With rev-vdW-DF2, we obtain for cyclo[CH2CH2CH2CH2CH2CH] adsorbed on Rh(211) a net Bader charge on the adsorbate of -0.10 e, a work function change on adsorption (one adsorbate per 1.07 nm²) of -0.60 eV and a highest harmonic wavenumber of the adsorbate of 2964 cm-1. Calculations on Ru(cyclo[C(CH2CH2)CHCHCHCHCH])(chd) adsorbed on Ru(10-15) (chd: 1,3-cyclohexadiene) with rev-vdW-DF2 (remark: a bond is so stretched that an adsorbate may be little more than its pieces; some starts fell apart, so it may be short-lived) yield a net Bader charge on the adsorbate of -0.70 e, a work function change on adsorption (one adsorbate per 1.69 nm²) of -0.97 eV and a highest harmonic wavenumber of the adsorbate of 3096 cm-1. Calculations on monatomic carbon adsorbed on the (111) facet of NiSi terminated by both Ni and Si after adsorption of 13.0 silicon atoms per square nanometer (1.16 nm² cell) with rev-vdW-DF2 (remark: the surface itself rearranges) yield a net Bader charge on the adsorbate of -2.58 e, a work function change on adsorption of 0.18 eV and a highest harmonic wavenumber of the adsorbate of 757 cm-1. Calculations on SiHI2* on the Ni-terminated δ-Ni2Si(100) surface (axes b < a < c) with rev-vdW-DF2 (remark: some starts fell apart, so it may be short-lived) yield a net Bader charge on the adsorbate of 0.12 e, a work function change on adsorption (one adsorbate per 1.05 nm²) of 0.08 eV and a highest harmonic wavenumber of the adsorbate of 2142 cm-1. With rev-vdW-DF2, we obtain for CHCC* on Mo(321) a net Bader charge on the adsorbate of -1.57 e, a work function change on adsorption (one adsorbate per 1.11 nm²) of -0.01 eV and a highest harmonic wavenumber of the adsorbate of 3043 cm-1. Calculations on BH3/NiAl(110), clean surface (coverage 1.08 per nm², intact) with r2SCAN+rVV10 yield a net Bader charge on the adsorbate of -0.78 e and a work function change on adsorption of 0.01 eV. Calculations on In(EtCp) adsorbed on α-cristobalite SiO2(101) with 4.9 single silanols per nm² (coverage 0.61 per nm², intact) with r2SCAN+rVV10 yield a net Bader charge on the adsorbate of 0.06 e and a vacuum level shift on adsorption of -0.44 eV. Calculations on CHCHCC on the Al-terminated (110) surface of Al3Ti with rev-vdW-DF2 yield a net Bader charge on the adsorbate of -3.19 e, a work function change on adsorption (one adsorbate per 1.4 nm²) of -0.17 eV and a highest harmonic wavenumber of the adsorbate of 3059 cm-1. Calculations on Mo((CH3)3CN)2(HN(CH3)2)(N(CH3)2)(NH) adsorbed on Mo/N-terminated β-Mo2N(001) with rev-vdW-DF2 yield a net Bader charge on the adsorbate of -1.55 e, a work function change on adsorption (one adsorbate per 1.62 nm²) of -1.30 eV and a highest harmonic wavenumber of the adsorbate of 3401 cm-1. Calculations on PhSH adsorbed on bare Cu(111) (coverage 1.14 per nm², intact) with r2SCAN+rVV10 yield a net Bader charge on the adsorbate of 0.05 e and a work function change on adsorption of -1.06 eV. Calculations on SiF2/Co(0001), clean surface (coverage 1.19 per nm², intact) with r2SCAN+rVV10 (remark: a lower site may have been missed) yield a net Bader charge on the adsorbate of 0.10 e, a work function change on adsorption of 0.41 eV and a magnitude of the adsorbate's Hirshfeld spin moment of 0.18 μB. Calculations on AlMe2Cl adsorbed on bare anatase TiO2(001) (coverage 0.78 per nm², intact) with r2SCAN+rVV10 (remark: the real surface's reconstruction is left out; at best metastable, as a reacted form is lower in r2SCAN+rVV10) yield a net Bader charge on the adsorbate of 0.56 e and a vacuum level shift on adsorption of 0.46 eV. With rev-vdW-DF2, we obtain for SiCl2CH2CHCH2 on the Si-terminated (111) surface of NiSi2 a net Bader charge on the adsorbate of -1.22 e, a work function change on adsorption (one adsorbate per 1.15 nm²) of 0.01 eV and a highest harmonic wavenumber of the adsorbate of 2970 cm-1. With rev-vdW-DF2, we obtain for W(CH2)(CH3)* on W(110) a net Bader charge on the adsorbate of -0.89 e, a work function change on adsorption (one adsorbate per 1.14 nm²) of -0.79 eV and a highest harmonic wavenumber of the adsorbate of 2962 cm-1. Calculations on SiH2F on Si-terminated MnP-type RhSi(011), axes b < a < c with rev-vdW-DF2 (remark: some starts fell apart, so it may be short-lived) yield a net Bader charge on the adsorbate of 0.22 e, a work function change on adsorption (one adsorbate per 1.58 nm²) of 0.08 eV and a highest harmonic wavenumber of the adsorbate of 2063 cm-1. With r2SCAN+rVV10, we obtain for HfCl4 adsorbed at the bare (1-102) face of α-Al2O3 (coverage 0.82 per nm², intact) a net Bader charge on the adsorbate of -0.29 e and a vacuum level shift on adsorption of 1.00 eV. With r2SCAN+rVV10, we obtain for benzene adsorbed on Si(100)-(2×1), with one H on each dimer atom (coverage 0.85 per nm², intact) a net Bader charge on the adsorbate of 0.01 e and a vacuum level shift on adsorption of -0.07 eV. With rev-vdW-DF2, we obtain for CH2N/CoSi(100) with mixed Co/Si termination a net Bader charge on the adsorbate of -1.26 e, a work function change on adsorption (one adsorbate per 1.17 nm²) of -0.22 eV and a highest harmonic wavenumber of the adsorbate of 3081 cm-1. Calculations on Ir(cyclo[C(CHCH3)CHCHCHCH])(cod) adsorbed on Si-terminated IrSi(011) (axes b < a < c) (cod: 1,5-cyclooctadiene) with rev-vdW-DF2 (remark: some starts fell apart, so it may be short-lived) yield a net Bader charge on the adsorbate of -0.90 e, a work function change on adsorption (one adsorbate per 1.57 nm²) of -1.04 eV and a highest harmonic wavenumber of the adsorbate of 3167 cm-1. With r2SCAN+rVV10, we obtain for Sn(NMe2)4 adsorbed on bare C54-TiSi2(001) (coverage 0.64 per nm², intact) (remark: partly dissociated, with a bond stretched by over 18%; the thin slab distorts; the surface is metastable, as it has a lower form; at best metastable, as a reacted form is lower in r2SCAN+rVV10) a net Bader charge on the adsorbate of -0.67 e and a work function change on adsorption of -0.26 eV. With rev-vdW-DF2, we obtain for C2H2 on Si-precovered Ir(111) (16.5 Si/nm²) (1.03 nm² cell) (remark: the surface itself rearranges; the layer has a lower arrangement that the search missed; the layer is metastable) a net Bader charge on the adsorbate of -2.28 e, a work function change on adsorption of -0.15 eV and a highest harmonic wavenumber of the adsorbate of 3011 cm-1. With r2SCAN+rVV10, we obtain for the H2S + bare TiN(111) (Ti-terminated) system (coverage 1.08 per nm², intact) (remark: the slab's magnetism is unchecked; the slab's magnetism is probably much exaggerated; at best metastable, as a reacted form is lower in r2SCAN+rVV10) a net Bader charge on the adsorbate of -0.53 e, a work function change on adsorption of -0.59 eV and a magnitude of the adsorbate's Hirshfeld spin moment of 0.02 μB. Calculations on Co(C2H5)Cl/CoAl(110) with mixed Al/Co termination with rev-vdW-DF2 (remark: the program warned about an electronic state) yield a net Bader charge on the adsorbate of -0.56 e, a work function change on adsorption (one adsorbate per 0.91 nm²) of -0.28 eV and a highest harmonic wavenumber of the adsorbate of 3014 cm-1. Calculations on SiCl4/Re(0001), clean surface (coverage 0.95 per nm², intact) with r2SCAN+rVV10 (remark: at best metastable, as a reacted form is lower in r2SCAN+rVV10) yield a net Bader charge on the adsorbate of -0.05 e and a work function change on adsorption of -0.95 eV.